Computed values

At the MACE-MPA-0 (machine-learned potential) level, Ru2WNbTa2 in Cmmm shows a formation energy of -0.3 eV/atom.
At the r2SCAN level, Co4LuYCa2Ge4 in C2/m shows a formation energy of -0.4 eV/atom.
At the PBEsol level, AlGa2PN2 in Imm2 shows a formation energy of -0.5 eV/atom.
According to PBEsol, Lu4Se5S in Pm has a formation energy of -1.8 eV/atom.
At the PBEsol level, NbY2KO6 in C2/m shows a formation energy of -3.1 eV/atom.
According to r2SCAN, ordered CsSr0.5Ca0.5Br3 in Fm-3m has a formation energy of -2.4 eV/atom.
At the r2SCAN+rVV10 level, ordered SrSn0.5Si0.5O3 in P21 shows a formation energy of -2.8 eV/atom.
According to rVV10, TeOBr2 in Pca21 has a formation energy of -0.8 eV/atom.
At the RPA@r2SCAN level, Ru3NbB in Pm-3m shows a formation energy of -0.3 eV/atom.
At the MS0 level, GeSi9C2 in Pmm2 (remark: doubtful: it includes the strain energy of another functional's geometry) shows a formation energy of 0.2 eV/atom.
According to LDA, Cs3Br2Cl in Cmcm (remark: doubtful: it includes the strain energy of another functional's geometry) has a formation energy of -2.0 eV/atom.
According to HSE06, AgAuZrMg in F-43m (remark: doubtful: it includes the strain energy of another functional's geometry) has a formation energy of -0.4 eV/atom.
At the r2SCAN level, ZnRh2Nb in I4/mmm shows a formation energy of -0.6 eV/atom.
At the RPA@r2SCAN level, LaCaAsS in R3m shows a formation energy of -2.0 eV/atom.
According to r2SCAN+rVV10, ordered InGaTe1.5Se1.5 in Cm (remark: doubtful: it includes the strain energy of another functional's geometry) has a formation energy of -0.5 eV/atom.
According to LDA, AgK2Rb3Sb2 in R-3m has a formation energy of -0.4 eV/atom.
According to PBEsol, La2AuCuGe2 in P3m1 has a formation energy of -0.8 eV/atom.
According to PET-OMat-S (machine-learned potential), Ti4C5 in I4/m has a formation energy of 0.0 eV/atom.
According to PBEsol, SnCuAg2 in Imm2 has a formation energy of 0.0 eV/atom.
According to PET-OMAD-S+D3(BJ) (machine-learned potential), SnBrI3 in P21 has a formation energy of -0.8 eV/atom.
At the SevenNet-0 (machine-learned potential) level, SnPdYLi in F-43m shows a formation energy of -0.8 eV/atom.
At the SevenNet-l3i5 (machine-learned potential) level, InAgTi5Zr in Pmm2 shows a formation energy of -0.1 eV/atom.
At the PBEsol+SOC level, ordered In0.75Al0.25P0.75Sb0.25 in R3m (remark: doubtful: it includes the strain energy of another functional's geometry) shows a formation energy of -0.2 eV/atom.
According to HSE06, Sn4GeSe5 in I4 has a formation energy of -0.3 eV/atom.